Calculated properties

Calculations on a (112̄0)-oriented surface of Al₂PSb (R3m, rhombohedral) (12.4 Å film) with PBE0@PBE yield an electron affinity (EA) of 3.73 eV.
Calculations on substitutional N on the S site (N_S) in 1T-TiS₂ (under +1.5% of biaxial strain in the (0001) plane, 1 in 18) with PBE+D3(BJ) yield an a of 3.412 Å, a unit cell dimension c of 5.429 Å, a doped-site bond distance d_avg, averaged over the 3 nearest neighbours of 1.925 Å and a change in average atomic volume of -0.996 %.
With DFT-PBE, we obtain for a (112̄0)-oriented surface of SnGe₂SeTe₂ (P3m1, trigonal) (4.1 Å film) an ionization energy of 4.52 eV.
Calculations on a (100)-oriented surface of Nb-Mo compound NbMo₂ (Fmmm, orthorhombic) (7.9 Å film) with RPBE yield an electronic density of states near the Fermi level (within about 0.2 eV) of 1.026 states/eV per atom.
Calculations on CdMgSSe (R3m, rhombohedral) with mBJ yield a calculated largest gap near E_F of 2.992 eV and a calculated HOMO-LUMO energy gap ΔE_HL of 2.992 eV.
Calculations on the aluminum indium gallium arsenide AlIn₃Ga₄As₈ (R3m, rhombohedral) with MACE-MPA-0 (machine-learned potential) yield a formation energy per atom of -0.30 eV atom⁻¹.
With DFT-PBEsol, we obtain for a (010)-oriented surface of Al₄P₃As (Cm, monoclinic) (5.9 Å film) an ionization energy of 5.53 eV.
Calculations on a neutral K vacancy in K2CaC2O6 (R-3m) (33-atom cell) with DFT-r2SCAN yield an avg. 1NN radial relaxation around the defect (+ outward, − inward) of 0.113 Å and a displacement d_max of the most displaced host atom of 0.269 Å.